| Formula | System | Theory | Remark | Result |
|---|---|---|---|---|
| gas-phase abstraction TaH3Cp2 + CH3 → TaH2Cp2 + CH4 | - | PBE0-D3(BJ)//ωB97X-D3(BJ) | the same calculation in ωB97M-V missed its lab check on activation energies; strong spin-orbit coupling is left out | activation enthalpy at 298 K relative to the separated reactants on the doublet surface -1.2 kJ/mol |
| gas-phase protolysis SiH(N(CH3)2)(OCH3)2 + CH3OH → Si(N(CH3)2)(OCH3)3 + H2 | - | PW6B95-D3(BJ)//ωB97X-D3(BJ) | the same calculation in ωB97M-V missed its lab check on activation energies | 298 K activation enthalpy for the singlet channel measured from the separated-reactant asymptote 103.3 kJ/mol |
| the gas-phase silylation Nb(CH3)3Cl2 + Si2H6 → Nb(SiH3)(CH3)2Cl2 + SiH3CH3 | - | PBE0-D3(BJ)//ωB97X-D3(BJ) | not checked against measurements | 298 K activation enthalpy for the singlet channel measured from the separated-reactant asymptote 108.7 kJ/mol |
| the gas-phase silylation NiCl2 + SiHCl3 → Ni(SiCl3)Cl + HCl | - | PW6B95-D3(BJ)//ωB97X-D3(BJ) | not checked against measurements | enthalpy barrier at 298 K with respect to the free reactants on the triplet potential energy surface 101.4 kJ/mol |
| gas-phase abstraction pathway from Ti(CH3)Cl3 + SiH3 to Ti(CH3)Cl2 + SiH3Cl | - | PBE0-D3(BJ)//ωB97X-D3(BJ) | the same calculation in ωB97M-V missed its lab check on activation energies | activation enthalpy at 298 K relative to the separated reactants on the doublet surface -15.5 kJ/mol |
| protonolysis reaction BCl2NH2(g) + NH3(g) → BCl(NH2)2(g) + HCl(g) | - | CCSD(T)//ωB97X-D3(BJ) | the same calculation in ωB97M-V missed its lab check on activation energies | 298 K activation enthalpy for the singlet channel measured from the separated-reactant asymptote 40.2 kJ/mol |
| protonolysis reaction Mo(NH2)2F4(g) + NH3(g) → Mo(NH2)3F3(g) + HF(g) | - | r²SCAN-D4//ωB97X-D3(BJ) | the same calculation in ωB97M-V missed its lab check on activation energies | 298 K activation enthalpy for the singlet channel measured from the separated-reactant asymptote 44.7 kJ/mol |
| silylation channel of the gas-phase HfI4 + SiH2Cl2 reaction leading to Hf(SiHCl2)I3 + HI | - | PW6B95-D3(BJ)//ωB97X-D3(BJ) | not checked against measurements; the saddle lies below the separated products | 298 K activation enthalpy for the singlet channel measured from the separated-reactant asymptote 155.6 kJ/mol |
| the gas-phase protolysis NbCl5 + HBr → NbBrCl4 + HCl | - | PBE0-D3(BJ)//ωB97X-D3(BJ) | the same calculation in ωB97M-V missed its lab check on activation energies | 298 K activation enthalpy for the singlet channel measured from the separated-reactant asymptote 7.9 kJ/mol |
| homogeneous gas reaction in which TaH3F2 and SiH4 swap ligands to yield TaH4F and SiH3F | - | PBE0-D3(BJ)//ωB97X-D3(BJ) | not checked against measurements; the saddle lies below the separated products | 298 K activation enthalpy for the singlet channel measured from the separated-reactant asymptote 89.5 kJ/mol |
| the gas-phase protolysis GeCl3NH2 + NH3 → GeCl2(NH2)2 + HCl | - | r²SCAN-D4//ωB97X-D3(BJ) | the same calculation in ωB97M-V missed its lab check on activation energies; the saddle lies below the separated products | 298 K activation enthalpy for the singlet channel measured from the separated-reactant asymptote 21.5 kJ/mol |
| gas-phase abstraction Ni(acac)2 + NH2 → Ni(CH3C(O)CHC(CH2)O)(acac) + NH3 | acac: acetylacetonate | ωB97M-V//ωB97X-D3(BJ) | this method missed its lab check on activation energies; a ground state's spin is unsure | enthalpy of activation at 298 K relative to the separated reactants on the quartet path 26.3 kJ/mol |
| the gas-phase protolysis AlH(CH3)2 + CH3C(O)OH → Al(CH3C(O)O)(CH3)2 + H2 | - | CCSD(T)//ωB97X-D3(BJ) | the same calculation in ωB97M-V missed its lab check on activation energies | 298 K activation enthalpy for the singlet channel measured from the separated-reactant asymptote -111.9 kJ/mol |
| protonolysis reaction Zr(OH)F3(g) + H2O(g) → Zr(OH)2F2(g) + HF(g) | - | PBE0-D3(BJ)//ωB97X-D3(BJ) | the same calculation in ωB97M-V missed its lab check on activation energies; the saddle lies below the separated products | 298 K activation enthalpy for the singlet channel measured from the separated-reactant asymptote 7.8 kJ/mol |
| gas-phase ligand exchange Ti(N(CH3)2)2Cl2 + SiH3N(CH3)2 → Ti(N(CH3)2)3Cl + SiH3Cl | - | PW6B95-D3(BJ)//ωB97X-D3(BJ) | not checked against measurements | 298 K activation enthalpy for the singlet channel measured from the separated-reactant asymptote 47.5 kJ/mol |
| gas-phase protolysis PtH(MeCp)(CH3)2 + H2 → PtH2(MeCp)(CH3) + CH4 | - | ωB97M-V//ωB97X-D3(BJ) | this method missed its lab check on activation energies; part of the path wasn't followed, so the barrier may be higher | 298 K activation enthalpy for the singlet channel measured from the separated-reactant asymptote 186.2 kJ/mol |
| protolysis Si(CH3)3(N(CH3)2) + CH3SH → Si(CH3)3(SCH3) + HN(CH3)2 (gas phase) | - | PBE0-D3(BJ)//ωB97X-D3(BJ) | the same calculation in ωB97M-V missed its lab check on activation energies; part of the path wasn't followed, so the barrier may be higher | 298 K activation enthalpy for the singlet channel measured from the separated-reactant asymptote 70.8 kJ/mol |
| the gas-phase protolysis Mo(OH)Cl4 + H2O → Mo(OH)2Cl3 + HCl | - | ωB97M-V//ωB97X-D3(BJ) | this method missed its lab check on activation energies | activation enthalpy at 298 K relative to the separated reactants on the doublet surface 2.7 kJ/mol |
| the gas-phase protolysis SiClI2CH3 + HI → SiClI3 + CH4 | - | PBE0-D3(BJ)//ωB97X-D3(BJ) | the same calculation in ωB97M-V missed its lab check on activation energies | 298 K activation enthalpy for the singlet channel measured from the separated-reactant asymptote 190.0 kJ/mol |
| protonolysis reaction MoO2Br2(g) + CH3CH2OH(g) → MoO2(CH3CH2O)Br(g) + HBr(g) | - | r²SCAN-D4//ωB97X-D3(BJ) | the same calculation in ωB97M-V missed its lab check on activation energies | 298 K activation enthalpy for the singlet channel measured from the separated-reactant asymptote 14.6 kJ/mol |
| gas-phase reaction of (η5-C5H5)In with HI to form InI and C5H6 | - | PBE0-D3(BJ)//ωB97X-D3(BJ) | the same calculation in ωB97M-V missed its lab check on activation energies | 298 K activation enthalpy for the singlet channel measured from the separated-reactant asymptote 17.7 kJ/mol |
| homogeneous gas reaction in which Sn(C2H5)Cl3 and Zn(C2H5)2 swap ligands to yield Sn(C2H5)2Cl2 and Zn(C2H5)Cl | - | ωB97M-V//ωB97X-D3(BJ) | not checked against measurements | 298 K activation enthalpy for the singlet channel measured from the separated-reactant asymptote 20.0 kJ/mol |
| protonolysis reaction Zn(C2H5)2 + (CH3)3CNH2 → Zn((CH3)3CNH)(C2H5) + C2H6 in the gas phase | - | ωB97M-V//ωB97X-D3(BJ) | this method missed its lab check on activation energies | 298 K activation enthalpy for the singlet channel measured from the separated-reactant asymptote 91.0 kJ/mol |
| gas-phase reaction Rh(hfac)(CO)2 + SiH2Cl2 → Rh(SiH2Cl)(hfac)Cl(CO)2 | hfac: hexafluoroacetylacetonate | ωB97M-V//ωB97X-D3(BJ) | this method missed its lab check on activation energies | 298 K activation enthalpy for the singlet channel measured from the separated-reactant asymptote 89.7 kJ/mol |
| the gas-phase protolysis SiH2I2 + CH3C(O)OH → SiH2IOC(CH3)(O) + HI | - | CCSD(T)//ωB97X-D3(BJ) | the same calculation in ωB97M-V missed its lab check on activation energies; its basis overbinds saddles with such heavy atoms, so the barrier is probably too low | 298 K activation enthalpy for the singlet channel measured from the separated-reactant asymptote 49.3 kJ/mol |
| gas-phase ligand exchange Ta((CH3)3CN)(N(CH3)2)3 + SiH2Cl2 → TaH((CH3)3CN)(N(CH3)2)2 + SiHCl2N(CH3)2 | - | r²SCAN-D4//ωB97X-D3(BJ) | not checked against measurements | 298 K activation enthalpy for the singlet channel measured from the separated-reactant asymptote 25.2 kJ/mol |
| the gas-phase silylation BBr3 + SiHCl3 → BBr2SiCl3 + HBr | - | PW6B95-D3(BJ)//ωB97X-D3(BJ) | not checked against measurements | 298 K activation enthalpy for the singlet channel measured from the separated-reactant asymptote 148.6 kJ/mol |
| the gas-phase protolysis Ir(MeCp)(cod) + N2H4 → Ir(NH2NH)(cod) + MeCpH | MeCpH: 1-methylcyclopentadiene, cod: 1,5-cyclooctadiene | PW6B95-D3(BJ)//ωB97X-D3(BJ) | the same calculation in ωB97M-V missed its lab check on activation energies; the saddle lies below the separated products | 298 K activation enthalpy for the singlet channel measured from the separated-reactant asymptote 128.1 kJ/mol |
| the gas-phase protolysis Al(C2H5)3 + CH3C(O)OH → Al(CH3C(O)O)(C2H5)2 + C2H6 | - | PW6B95-D3(BJ)//ωB97X-D3(BJ) | the same calculation in ωB97M-V missed its lab check on activation energies | 298 K activation enthalpy for the singlet channel measured from the separated-reactant asymptote -89.6 kJ/mol |
| homogeneous gas reaction in which TaI5 and SiCl4 swap ligands to yield TaClI4 and SiCl3I | - | PBE0-D3(BJ)//ωB97X-D3(BJ) | not checked against measurements | 298 K activation enthalpy for the singlet channel measured from the separated-reactant asymptote 81.8 kJ/mol |
| protonolysis reaction WOFI3(g) + HI(g) → WOI4(g) + HF(g) | - | r²SCAN-D4//ωB97X-D3(BJ) | the same calculation in ωB97M-V missed its lab check on activation energies | 298 K activation enthalpy for the singlet channel measured from the separated-reactant asymptote 46.1 kJ/mol |
| vapor-phase exchange reaction [Mo(N(CH3)2)4] + Si2H6 → [MoH(N(CH3)2)3] + CH3N(CH3)SiH2SiH3 | - | r²SCAN-D4//ωB97X-D3(BJ) | not checked against measurements; the saddle lies below the separated products | 298 K activation enthalpy for the singlet channel measured from the separated-reactant asymptote 15.6 kJ/mol |